First-principles data

PET-OMat-S (machine-learned potential) run on In₂Ru₄TaW (R3̄m, No. 166), 1/1 SL finished: Hill shear modulus = 74.84 GPa, Young's modulus (Voigt–Reuss–Hill average) = 201.8 GPa, isotropic Poisson ratio (VRH) = 0.348, longitudinal sound velocity v_l (polycrystalline) = 4.976 km/s, shear sound speed (polycrystalline) = 2.402 km/s, Θ_D (elastic) = 319.1 K